We ran DFT (r2SCAN) on ScCoGe [Pnma] and found that its mass per unit volume is 6.34 g/cc, its cohesion energy is 4.90 eV atom⁻¹ and its density of states at the Fermi energy is 0.292 per eV per atom.

When Al$_4$GeC$_2$ [P3] is calculated with DFT (r2SCAN), the computed energy band gap is 0.00 eV.

We ran r2SCAN+U on TlFeO₄C [P6̄2m] and found that its volume per atom is 13.1 Å^3/atom.

We ran r2SCAN+rVV10 on Au$_2$IrWSe$_6$ [C2/m] and found that its volume per atom is 23.3 Å^3/atom.